Computed values

c-indium oxide, Mo_{In}-Al_{In} pair, charge +2, spin 1/2, on the In site with 6 O at a mean 2.18 Å and the In site with 6 O at a mean 2.19 Å, about C1 symmetry, nucleus: In with 6 O at 2.12 to 2.38 Å, 3.35 Å from the atom with the most spin by DD-PBE0 on HSE06 geometries (remark: rough, as it's sensitive to the k-mesh; the isotropic part lacks core polarization) → ¹¹⁵In isotropic hyperfine constant 36.6 MHz, ¹¹⁵In anisotropic HF coupling A_aniso (A∥ = A_iso + 2A_aniso) 0.51 MHz
WC (tungsten carbide) in P-6m2, vacancy-assisted antimony migration, on W's site, paired with a vacancy of W by PBEsol on r²SCAN geometries (remark: not checked against measurements; activation energies built on it missed their lab check) → activation energy for migration within the (001) plane 4.22 eV, upper-bound activation energy for migration in three dimensions 4.27 eV, maximum saddle-point energy of the dopant-moving jumps, with the lowest dopant–vacancy pair as zero 1.12 eV
O diffusion along the Σ11 (332)[1-10] symmetric tilt grain boundary in bcc Mo by DFT-r2SCAN (remark: this method missed its lab check; the path in the bulk is nearly flat, and its top is unsure) → minimum activation energy over directions, referenced to bulk diffusion 1.26 eV, ΔQ + E_seg for the direction of lowest activation energy, with ΔQ = Qgb − Q_bulk -1.33 eV
hexagonal boron nitride, V_{N}-C_{B} pair, at the measured lattice, charge +1, spin 1/2, about C2v symmetry, nucleus: B with 3 N at 1.44 to 1.45 Å, 5.16 Å from the atom with the most spin, mean of 2 alike by DFT-HSE06 (remark: in a test radical the isotropic part was over 25% off the all-electron value) → isotropic ¹¹B hyperfine coupling constant 7.54 MHz, ¹¹B anisotropic hyperfine constant b (A∥ = a + 2b) 0.99 MHz
SiH3 adsorbed on Co/Si-terminated CoSi(100) precovered with 3.4 CH2CHCH2 per nm², 1.17 nm² cell by RPBE//rev-vdW-DF2 (remark: the same calculation in rev-vdW-DF2 missed its lab check on clean surfaces; the layer rearranges into a higher form than its reference, and a lower one may exist) → formation energy w.r.t. SiH₄(g) + H₂(g) 0.15 eV, adsorption energy penalty vs. the clean surface (positive = weaker binding) 0.80 eV
Hf₀.₅Zr₀.₅O₂ (orthorhombic, (100) orientation) on SiO₂ (amorphous), O vacancy with added F (charge +1; 0.4 Å into the orthorhombic Hf0.5Zr0.5O2 from the interface; nearest its centre are F at 0.0 Å, Zr at 2.1 Å and Hf at 2.1 Å) in a stack by PBEsol on HSE06 geometries (remark: atoms' shifts narrowly missed their lab check; one small model of the interface; the alloy is an ordered stand-in) → Si 2p ΔBE due to the defect (initial state, single atom, r = 2.8 Å from the defect centre) 0.41 eV, O 1s ΔBE due to the defect (initial state, single atom, r = 2.8 Å from the defect centre) 0.40 eV, O 1s ΔBE due to the defect (initial state, single atom, r = 2.9 Å from the defect centre) 0.25 eV, O 1s ΔBE due to the defect (initial state, single atom, r = 3.1 Å from the defect centre) 0.20 eV, initial-state O 1s BE shift due to the defect for the atom with the lower of 2 distinct values 3.2 Å from its center 0.22 eV, defect-induced O 1s XPS binding energy shift in the initial-state approximation for the one atom of the higher-valued of 2 types located 3.2 Å from the center of the defect 0.43 eV
amorphous Ga-Zn oxide (Ga:Zn = 1:1), Ga atom (bonded to 4 O at 1.81 to 1.90 Å), defect-free, quenched sample 6 by r²SCAN with semicore states (remark: such values missed their lab check; a learned potential made the glass) → ⁷¹Ga QCC (C_Q) -15.9 MHz
monoclinic zirconia, N_{O} defect, on the O site with 3 Zr neighbours at a mean 2.09 Å, net spin 0 μB at charge +3 and 1 μB at charge +2, in a metastable form at charge +3 by DFT-HSE06 (remark: one charge is never the lowest (negative U); a lower electronic state was found; such barriers missed their lab check, and real ones can be far lower) → ΔEb for electron capture, q = +3 (classical, from potential energy curves along the configuration coordinate) 1.71 eV, ΔEb for e⁻ capture (Marcus), initial charge state +3 2.01 eV
hexafluorobutadiene adsorbed on bare TiN(111), ending in Ti, coverage 1.08 per nm², intact by r²SCAN+rVV10 (remark: the slab's magnetism is unchecked; the slab's magnetism is probably much exaggerated; at best metastable, as a reacted form is lower in r2SCAN+rVV10) → total Bader charge summed over the adsorbate atoms, net of nuclear charge -0.22 e, ΔΦ -1.06 eV, absolute net spin population of the adsorbate from Hirshfeld analysis 0.19 μ_B
hafnon (hafnium silicate), N_{O}-Al_{Si} pair, charge +1, spin 1/2, about C1 symmetry, nucleus: Al with 3 O at 1.69 to 1.71 Å and 1 N at 1.94 Å, part of the defect, 1.94 Å from the atom with the most spin by PBEsol on HSE06 geometries (remark: this charge is never the stable one) → ²⁷Al quadrupolar coupling constant 12.7 MHz, net spin within the atom's Voronoi cell 0.002 electrons
OH-terminated amorphous HfO₂ (6.7 OH nm⁻²), band of the bend of OH bonded to two Hf (the 2nd highest in wavenumber of 6 such; one mode per cell) at the reacting site before the step O-H* + O-HfCl3* → (O)2HfCl2* + HCl (earlier: HfCl4 binds at O-H and loses Cl as HCl), 1.2 nm² cell by r²SCAN+rVV10 (remark: such values missed their lab check in r2SCAN+rVV10; one small patch, and a learned potential made the glass) → harmonic frequency ω 926 cm^-1, vibrational wavenumber in the harmonic approximation with hydrogen exchanged for deuterium 668 cm^-1
alpha-cristobalite SiO₂ (101) surface carrying 4.9 × 10¹⁴ single silanols/cm², band of the rock of CH3 bonded to C (mixed with the twist of CH2 bonded to C and Mo; the higher in wavenumber of 2 such; one mode per cell) at the reacting site after the step O-MoCl4* + AlEt3 → O-MoEtCl3* + AlEt2Cl (earlier: MoCl5 binds at O-H and loses Cl as HCl), 1.6 nm² cell by r²SCAN+rVV10 (remark: the product may have lower forms) → contrib. of named motion to band 50 %
amorphous In-Ga oxide (In:Ga = 1:1), O atom (bonded to 1 In and 2 Ga; 3.00 Å from the defect) at interstitial H (charge -1; as H on metal; nearest metals Ga at 1.7 Å, In at 1.9 Å, Ga at 2.9 Å, Ga at 3.0 Å and In at 3.5 Å) by DFT-r2SCAN (remark: not checked against measurements; a learned potential made the glass; usually not the lowest form at this charge; without the cell's charged background, about 0.2 eV higher per unit of positive charge; with the core hole its sign may differ) → initial-state O 1s core-level binding energy shift relative to the O average in the defect-free film -0.32 eV, initial-state O 1s core-level binding energy shift relative to the same atom in the defect-free structure -0.01 eV
HF-induced splitting of Si(GeH₃)(OH)₂-GeH₃ (SiGe model cluster) at its Si–Ge bond under aqueous conditions, no further explicit waters, etchant at 1 mol/L, direct path with no adduct by ωB97M-V/C-PCM//B3LYP-D4 (remark: this method missed its lab check) → Gibbs free energy of association of the separated reactants into the reactant complex at 25 °C 6.2 kJ mol⁻¹, Gibbs free energy of the transition state (Si–F formation, Si–Ge cleavage and H transfer) relative to the separated reactants at 25 °C 164.1 kJ mol⁻¹, Gibbs energy ΔG of the post-reactive complex relative to the reactants at infinite separation (25 °C) -114.5 kJ mol⁻¹
monoclinic gallium oxide, S_{O} defect, charge +3, spin 1/2, on the O site with 3 Ga at a mean 1.91 Å, about C1 symmetry, nucleus: Ga with 5 O at 1.89 to 2.03 Å and 1 S at 2.51 Å, 2.51 Å from the atom with the most spin by r²SCAN on HSE06 geometries (remark: this charge is never the stable one; the isotropic part lacks core polarization; in a test radical the isotropic part was over 25% off the all-electron value) → ⁶⁹Ga isotropic hyperfine coupling -45.7 MHz, ⁶⁹Ga anisotropic hyperfine parameter b (A∥ = a + 2b) 3.91 MHz
ZnInGaO4 in R3m, V on In's site, ordered model, charge +1, 1 unpaired electron, no free-carrier scattering, 1e20 defects/cm³, 300 K, relaxation-time approximation by PBEsol (partly with r²SCAN force constants) + T-matrix and Boltzmann transport (remark: the same calculation in r2SCAN missed its lab check on dopants that give free carriers; the defect's scattering is probably a little low; leaves out scattering by the defect's spin or reorientation; the change in the bonds probably reaches beyond the atoms calculated; the real, disordered material conducts heat much less well; sensitive to a small gap between the defect's levels) → frequency at which the cumulative κL reaches 50% of its total 1.4 THz, phonon mean free path Λ corresponding to a normalized cumulative thermal conductivity of 50% 210 nm